DFT results

With r2SCAN+rVV10, we obtain for Cs2KNaSe2 in Ibam a hole eff. mass (c direction) of 1.4 mₑ, a hole eff. mass (a direction) of 5.4 mₑ and a hole effective mass along the b axis of 11 mₑ.

With r2SCAN+rVV10, we obtain for C₁₀H₁₆BrCuN₄Se₂ in #15 a bromine electric field gradient (Vzz) of 16.3 ×10²¹ V/m², a bromine electric field gradient (EFG) asymmetry parameter of 0.07, a Br NQCC (absolute value) of 121 MHz and a highest zero-field quadrupole resonance frequency of the Br nuclei of 60.8 MHz.

With r2SCAN+rVV10, we obtain for CuC₄ONH₇Cl in #12 a density-of-states mass of conduction electrons of 4.1 mₑ, an effective density of states in the conduction band at 300 K of 2.1e+20 cm^-3, an energy separation to the next conduction band of 0.24 eV, an effective mass (holes) of 7.4 mₑ, a hole density-of-states effective mass of 13 mₑ and a NV (300 K) of 1.1e+21 cm^-3.

With r²SCAN, we obtain for BaPbBr2F2 in P4mm a calculated bandgap energy of 3.73 eV.

With r²SCAN, we obtain for Al₂TaTi₃N₂ in #156 (remark: metallic, and in good metals electrons carry most of the heat) an electronic part of the thermal conductivity at 300 K derived from the electrical resistivity via the W–F law of 29 W/m-K, a bulk-to-shear modulus ratio of 1.44, a longitudinal wave velocity of 7.42 km/s, a transverse wave speed cT of 4.46 km/s, a Debye velocity of 4.93 km/s, a ΘD of 621 K and a κ_min of 1.6 W/m-K.

With r2SCAN+rVV10, we obtain for CdC₁₀N₂H₈Br₂ in #65 a hole eff. mass (c direction) of 0.41 mₑ, a hole effective mass along the b axis of 17 mₑ and a hole eff. mass (a direction) of 26 mₑ.

Calculations on LaMn2AmO6 in Pmc21 with r2SCAN+U yield a mean Bader atomic volume of lanthanum of 17.4 Å3, a mean Bader atomic volume of manganese of 7.7 Å3, a mean Bader atomic volume of americium of 16.8 Å3 and a mean Bader atomic volume of oxygen of 12.0 Å3.

With r2SCAN shifted to the HSE06 gap, we obtain for SnSr₄N₄ in #2 a long-wavelength index of refraction of 2.39, an ε∞ of 5.73, a refractive index at a wavelength of 589 nm of 2.70, a long-wavelength birefringence of 0.085, a Δn(589 nm) of 0.185 and a direct absorption onset at α = 1 μm⁻¹ of 1.92 eV.